Simulation summary

With HSE06@PBE, we obtain for monoclinic Te$_2$GeO$_6$ in P2$_1$/c, #14 a computed band gap of 5.12 eV.

Calculations on N$_{\mathrm{O}}$ in rhombohedral barium titanium oxide (8.33% N) with DFT (PBE) yield a lattice constant a of 5.752 Å, a lattice constant c of 7.100 Å, a mean distance from the doped site to its nearest neighbour of 2.017 Å and a change in volume per atom of 0.663 %.